Calculated properties

Calculations on ordered Ni2PtGe0.5Si2.5 (Pm) with DFT (LDA) (remark: doubtful: it includes the strain energy of another functional's geometry) yield an energy of formation of -0.50 eV per atom.
Calculations on Y2TaNbO8 (C2) with LAK (remark: doubtful: it includes the strain energy of another functional's geometry) yield an energy of formation of -3.57 eV per atom.
Calculations on ordered In0.4Ga0.6P0.4As0.6 (Cm) with LAK (remark: doubtful: it includes the strain energy of another functional's geometry) yield an energy of formation of -0.46 eV per atom.
Calculations on LiCuHgI4 (P222) with DFT (PBE) yield an energy of formation of -0.64 eV per atom.
With DFT (PBEsol), we obtain for ordered Al0.75Ga0.25Sb0.25As0.75 (R3m) an energy of formation of -0.30 eV per atom.
With DFT (PBE), we obtain for Cu3Au-type AuAg3 (remark: doubtful: it includes the strain energy of another functional's geometry) an energy of formation of -0.02 eV per atom.
Calculations on Zn4Cd8Se5S3Te4 (P1) with DFT (PBEsol) yield an energy of formation of -0.52 eV per atom.
Calculations on In4CdAs4Se (R3m) with MACE-MPA-0+D3(BJ) (machine-learned potential) yield an energy of formation of -0.25 eV per atom.
With DFT (PBEsol), we obtain for OsCo5 (R32) an energy of formation of 0.06 eV per atom.
With DFT (r2SCAN), we obtain for La9Pd4Pt2 (P1) an energy of formation of -0.82 eV per atom.
With DFT (PBE), we obtain for ordered ZnS0.8Se0.2 (R3m) an energy of formation of -0.79 eV per atom.
With DFT (PBEsol), we obtain for ZrN (P63/mmc) an energy of formation of -1.92 eV per atom. Experiment gives ZrN (Fm-3m) a formation enthalpy of -355.6 kJ/mol.
With DFT (PBEsol), we obtain for InScSiGeO7 (P1) an energy of formation of -2.46 eV per atom.
With LDA+SOC, we obtain for Sn2MgBr6 (P-31m) (remark: doubtful: it includes the strain energy of another functional's geometry) an energy of formation of -1.22 eV per atom.
Calculations on zinc-blende HgTe with PET-OMat-S+D3(BJ) (machine-learned potential) yield an energy of formation of -0.09 eV per atom. Measurements on it find a formation enthalpy of -33.9 kJ/mol (298 K).
Calculations on zinc-blende AlP (F-43m) with DFT (PBE) yield an energy of formation of -0.64 eV per atom. Experimentally, it has a formation enthalpy of -167 kJ/mol (zinc blende, 298 K).